DFT results

HSE06 predicts that the complex formed by phosphorus substituting for silicon and a missing silicon atom in 4H-CSi (4H polytype, charge -2, spin 1/2, on the hexagonal site of Si and the quasi-cubic site of Si, about C1 symmetry) has a net unpaired spin on all carbon atoms combined of 0.96 electrons, a net unpaired spin on all phosphorus atoms combined of 0.00 electrons and a net unpaired spin on all silicon atoms combined of 0.04 electrons.
r²SCAN on HSE06 geometries gives the complex formed by carbon substituting for silicon and phosphorus substituting for silicon in α-quartz O2Si (charge state 0, total spin 1/2, approximate point group C1) (remark: this charge is never the stable one) a net unpaired spin on all carbon atoms combined of 0.66 electrons, a net unpaired spin on all oxygen atoms combined of 0.31 electrons, a net unpaired spin on all phosphorus atoms combined of 0.00 electrons and a net unpaired spin on all silicon atoms combined of 0.03 electrons.
DD-PBE0 on HSE06 geometries predicts that the complex formed by a carbon substitutional and cobalt at an interstitial site in c-Si (spin-1/2 center with charge 0 and roughly C_2v symmetry) has a net unpaired spin on all carbon atoms combined of -0.02 electrons, a net unpaired spin on all cobalt atoms combined of 0.93 electrons and a net unpaired spin on all silicon atoms combined of 0.09 electrons.
DD-PBE0 on HSE06 geometries gives the complex formed by carbon substituting for oxygen and fluorine substituting for oxygen in monoclinic HfO2 (q = +2, S = 1/2, 3-fold and 3-fold coordinated O sites with mean Hf–O distances of 2.08 and 2.08 Å, approximate C1 symmetry) a net unpaired spin on all carbon atoms combined of 0.72 electrons, a net unpaired spin on all fluorine atoms combined of 0.01 electrons, a net unpaired spin on all hafnium atoms combined of 0.07 electrons and a net unpaired spin on all oxygen atoms combined of 0.20 electrons.
r²SCAN on HSE06 geometries predicts that the complex formed by an oxygen substitutional and a vacancy in diamond (C) (Q = -1, S = 3/2, point group ~Cs) (remark: the ground state is unsure) has a net unpaired spin on all carbon atoms combined of 2.87 electrons and a net unpaired spin on all oxygen atoms combined of 0.13 electrons.
DD-PBE0 on HSE06 geometries predicts that C on Si's site next to a vacancy of N in beta-Si3N4 (space group P63/m) (charge 0, spin 1/2, on the N site with 3 Si at a mean 1.73 Å, about Cs symmetry) has a net unpaired spin on all carbon atoms combined of 0.62 electrons, a net unpaired spin on all nitrogen atoms combined of 0.25 electrons and a net unpaired spin on all silicon atoms combined of 0.12 electrons.